First-principles data

When V_Ge near the interface of Si0.5Ge0.5 grown pseudomorphically on Si(001) (2.1 Å into the Si0.5Ge0.5 from interface 1, at a site bonded to 4 Si) is calculated with HISS (remark: one site in one model; shallow levels aren't counted; a nearby site is lower; a lower state of another sort isn't counted), the most stable defect charge state with the Fermi energy at the valence-band maximum of Si0.5Ge0.5 is 0.00 e and the stable charge state at the CBM of Si0.5Ge0.5 is -2 e.

When a V_Si defect in the near-interface region of SiO2-on-Si0.5Ge0.5(001) with Si0.5Ge0.5 pseudomorphically strained to Si (2.2 Å into the Si0.5Ge0.5 from interface 1, at a site bonded to 2 Ge + 2 Si) is calculated with DFT-HSE06 (remark: one site in one model; shallow levels aren't counted), the most stable defect charge state with the Fermi energy at the valence-band maximum of Si0.5Ge0.5 is 0.00 e and the stable charge state at the CBM of Si0.5Ge0.5 is -2 e.